1. MgCr2Se4 (Fd-3m), at 600 K: DFT-r2SCAN frequency at 50% cumulative lattice thermal conductivity 48 cm⁻¹, frequency at 90% cumulative lattice thermal conductivity 105 cm⁻¹
2. sodium chlorate (NaClO3) (P213), electrons: r2SCAN with spin–orbit coupling (remark: The electrons are so heavy that they may hop rather than move in bands, which the calculation assumes) maximum power factor per unit relaxation time (PF/τ) at 300 K 13 ×10¹⁰ W/(m K² s), maximum power factor per unit relaxation time (PF/τ) at 600 K 13 ×10¹⁰ W/(m K² s), maximum power factor per unit relaxation time (PF/τ) at 900 K 13 ×10¹⁰ W/(m K² s)
3. rhombohedral barium titanate (R3m), holes: PBEsol on HSE06 bands with spin–orbit coupling (remark: At their thermal speed the carriers would travel less than 0.5 nm between collisions, so transport in bands, which the calculation assumes, doesn't hold) conductivity effective mass m*c at T = 300 K 2.1 m₀, DOS effective mass including valley degeneracy at 300 K 4.8 m₀, band-edge effective density of states at T = 300 K 27 ×10¹⁹ per cm³, model-predicted Seebeck coefficient α at a doping level of 1e18 cm⁻³ and T = 300 K 720 μV K⁻¹, ε∞ 4.90, static relative permittivity 41.6
4. Ca4N2S (Cmcm), at 300 K: DFT-r2SCAN frequency at 50% cumulative lattice thermal conductivity 84 cm⁻¹, frequency at 90% cumulative lattice thermal conductivity 218 cm⁻¹
5. BiCrTeO6 (P-31c): r2SCAN+U and HSE06 highest LO frequency of the IR-active modes 715 cm⁻¹
6. FeCo3 (Fm-3m), at 300 K: DFT-r2SCAN (remark: metallic, and in good metals electrons carry most of the heat; the lattice part leaves out scattering by electrons, so may be too high) electronic contribution to the thermal conductivity (WF law, PBEsol, 300 K) 200 W/(m·K), κph 40 W/(m·K), κ_lat without phonon-isotope scattering 41 W/(m·K), lattice thermal conductivity at a crystallite size of 100 nm 29 W/(m·K), lattice contribution to the thermal diffusivity 12 mm²/s, heat capacity at constant volume (Cv) 3.39 MJ/(m³ K), heat-capacity-weighted anharmonic phonon linewidth as a percentage of frequency 0.40
7. CdGaSbTe (R3m), at T = 300 K: r2SCAN+rVV10 frequency at 50% cumulative lattice thermal conductivity 38 cm⁻¹, frequency at 90% cumulative lattice thermal conductivity 80 cm⁻¹
8. AgInSiSe4 (I-4): DFT-HSE06 ε∞ 6.72, n 2.59, linear birefringence 0.014, reflectance in the transparent region below the gap 0.196, electronic polarisability 27.8 Å³ per formula unit
9. YNb3S6 (P63/mcm), at T = 600 K: DFT-r2SCAN intragranular κ_lat along the a axis (grain size 100 nm) 4.7 W/(m·K), phonon thermal conductivity in the b direction inside one 100 nm grain 4.7 W/(m·K), lattice thermal conductivity along the c axis within a single 100 nm grain 2.0 W/(m·K)
10. silver gallium telluride (AgGaTe2) (P-4m2): r2SCAN+rVV10 vibrational contribution to the free energy at 50 K 19 meV/atom, vibrational contribution to the free energy at 100 K 11 meV/atom, vibrational contribution to the free energy at 200 K -19 meV/atom, vibrational contribution to the free energy at 298 K -61 meV/atom, vibrational contribution to the free energy at 600 K -233 meV/atom, vibrational contribution to the free energy at 1000 K -520 meV/atom
11. Sr2MgOsO6 (I4/m): DFT-r2SCAN mean vibrational wavenumber of the Sr sublattice 118 cm⁻¹, mean vibrational wavenumber of the Mg sublattice 342 cm⁻¹, mean vibrational wavenumber of the Os sublattice 206 cm⁻¹, mean vibrational wavenumber of the O sublattice 405 cm⁻¹
12. tetragonal Ruddlesden-Popper Sr3Hf2O7 (I4/mmm), holes: r2SCAN with spin–orbit coupling maximum power factor per unit relaxation time (PF/τ) at 300 K 13 ×10¹⁰ W/(m K² s), maximum power factor per unit relaxation time (PF/τ) at 600 K 31 ×10¹⁰ W/(m K² s), maximum power factor per unit relaxation time (PF/τ) at 900 K 40 ×10¹⁰ W/(m K² s)
13. defect chalcopyrite cadmium thioaluminate: DFT-r2SCAN average on-site harmonic force constant for cadmium 95 N/m, average on-site harmonic force constant for aluminum 210 N/m, average on-site harmonic force constant for sulfur 155 N/m
14. anatase titanium dioxide (I41/amd), holes: HSE06 with spin–orbit coupling Seebeck coefficient at 900 K and a carrier concentration of 1e+18 cm⁻³ 848 μV K⁻¹, Seebeck coefficient at 900 K and a carrier concentration of 1e+19 cm⁻³ 649 μV K⁻¹, Seebeck coefficient at 900 K and a carrier concentration of 1e+20 cm⁻³ 452 μV K⁻¹, Seebeck coefficient at 900 K and a carrier concentration of 1e+21 cm⁻³ 261 μV K⁻¹
15. Tl2PdCl4 (P4/mmm): r2SCAN+rVV10 average on-site harmonic force constant for thallium 27 N/m, average on-site harmonic force constant for palladium 223 N/m, average on-site harmonic force constant for chlorine 76 N/m
16. cesium lead bromide (CsPbBr3) (P4/mbm): r2SCAN with spin–orbit coupling Seebeck coefficient at zero doping and 600 K with 1/τ(E) ∝ DOS(E) 4 μV K⁻¹, Seebeck coefficient at zero doping and 900 K with 1/τ(E) ∝ DOS(E) -7 μV K⁻¹